First-principles data

We ran rev-vdW-DF2 on the band of the bend of OH bonded to Si (mixed with the Si-O stretch of OH bonded to Si; motion of the slab's own bonds; the lower in wavenumber of 2 such; one mode per cell) at the reacting site before the step O-MoCl4* + H2O → O-MoCl3(OH)* + HCl (earlier: MoCl5 binds at O-H and loses Cl as HCl) on α-cristobalite SiO2(101) with 4.9 single silanols per nm² (1.6 nm² cell) (remark: such values missed their lab check in r2SCAN+rVV10) and found that its wave number (harmonic) is 874 cm⁻¹.

We ran rev-vdW-DF2 on the band of the Ge-Si stretch of SiH2 bonded to C and Ge (one mode per cell) at the reacting site after the step SiH3CH3(g) → SiH2CH3* + H* (at two bonded surface atoms (bare Ge and bare Ge)) on otherwise H-covered Si(110) (1.3 nm² cell) (remark: the product may have lower forms; less sure, as it couples to atoms that were held) and found that its wave number (harmonic) is 323 cm⁻¹.